Calculated properties

According to DFT (r2SCAN), NiAl (CsCl-type) Σ9[1-10](221) STGB with Mn on Al sites (4.06 solute atoms per nm²) (remark: a lower structure may exist) has a d$_{min}$(Mn-Ni) of 2.46 Å, a d$_{min}$(Mn-Al) of 2.64 Å, a Bader charge on the manganese solute of 0.53 e, an additional expansion perpendicular to the boundary plane vs. the clean boundary of -0.07 Å and a Mn dopant magnetic moment of 3.62 Bohr magnetons.